Calculated properties

Crystal & Space group & System & Method & Theoretical Kane parameter Ep for the transition across the lowest direct bandgap [eV] \\
\hline
Be₃ReO₂(OH)N₂ & Pm & gap: HSE06, wavelength: 589, thickness: 500 & r2SCAN+rVV10 & 4.26 \\